DFT results

DFT-r2SCAN run on Cr4AlCoS8 in F-43m, #216 finished: rms atomic displacement of cobalt per Cartesian direction at 298 K = 0.087 Å, rms atomic displacement of aluminum per Cartesian direction at 298 K = 0.079 Å, rms atomic displacement of chromium per Cartesian direction at 298 K = 0.075 Å, rms atomic displacement of sulfur per Cartesian direction at 298 K = 0.078 Å
DFT-r2SCAN run on beta-MoGe2 in I4/mmm finished: rms atomic displacement of molybdenum per Cartesian direction at 298 K = 0.052 Å, rms atomic displacement of germanium per Cartesian direction at 298 K = 0.063 Å
DFT-r2SCAN run on Al2GaN3 in Cc, #9 finished: rms atomic displacement of gallium per Cartesian direction at 298 K = 0.057 Å, rms atomic displacement of aluminum per Cartesian direction at 298 K = 0.056 Å, rms atomic displacement of nitrogen per Cartesian direction at 298 K = 0.060 Å
DFT-r2SCAN run on YAlO3 in R-3c finished: rms atomic displacement of yttrium per Cartesian direction at 298 K = 0.076 Å, rms atomic displacement of aluminum per Cartesian direction at 298 K = 0.055 Å, rms atomic displacement of oxygen per Cartesian direction at 298 K = 0.080 Å
DFT-r2SCAN run on RhCrAlO6 in P42nm, #102 finished: rms atomic displacement of aluminum per Cartesian direction at 298 K = 0.059 Å, rms atomic displacement of chromium per Cartesian direction at 298 K = 0.059 Å, rms atomic displacement of rhodium per Cartesian direction at 298 K = 0.048 Å, rms atomic displacement of oxygen per Cartesian direction at 298 K = 0.065 Å
DFT-r2SCAN run on scheelite-type HfSiO4 in I41/a, #88 finished: rms atomic displacement of hafnium per Cartesian direction at 298 K = 0.050 Å, rms atomic displacement of silicon per Cartesian direction at 298 K = 0.052 Å, rms atomic displacement of oxygen per Cartesian direction at 298 K = 0.064 Å
DFT-r2SCAN run on ZnSmPO in R-3m, #166 finished: rms atomic displacement of samarium per Cartesian direction at 298 K = 0.068 Å, rms atomic displacement of zinc per Cartesian direction at 298 K = 0.092 Å, rms atomic displacement of phosphorus per Cartesian direction at 298 K = 0.076 Å, rms atomic displacement of oxygen per Cartesian direction at 298 K = 0.078 Å
r2SCAN+U run on MoInO4 in P21/c, #14 finished: rms atomic displacement of indium per Cartesian direction at 298 K = 0.069 Å, rms atomic displacement of molybdenum per Cartesian direction at 298 K = 0.059 Å, rms atomic displacement of oxygen per Cartesian direction at 298 K = 0.079 Å